Computed values

Li6PO5Br (F-43m), +1.5% biaxial strain in the (001) plane, other dimensions held by HSE → m_e* 0.54 m0
NaCl3 (R-3m), -1% uniaxial strain along [1-100] by HSE → m_e* 0.73 m0
AgRbCsP (P21/m) by GGA-PBEsol (remark: doubtful) → m_e* 0.39 m0
Pd2GeS6 (C2/m) by r²SCAN → m_e* 0.75 m0
8H-SiC (P63mc) by LDA → m_e* 0.38 m0 [experiment: SiC (α, P63mc): electron mass = 0.6 m_e (averaged effective mass)]
ordered Cd0.8Zn0.2S (I-4m2) by BEEF-vdW → m_e* 0.13 m0
C8H5ClN4 (P-1), P = 3 GPa by LDA → m_e* 1.43 m0
Sn2GeSeTe2 (P3m1) by GLLB-SC → m_e* 0.33 m0
ordered ZnSe0.125Te0.875 (Pmm2) by vdW-DF → m_e* 0.10 m0
BS (Fmm2), at the lattice parameters of BSe by LDA → m_e* 0.43 m0
TlMnF3 (Pm-3m) by GGA-PBEsol → m_e* 0.48 m0
SnC (P63mc), uniaxially strained by +0.8% along [11-20] by r²SCAN → m_e* 0.09 m0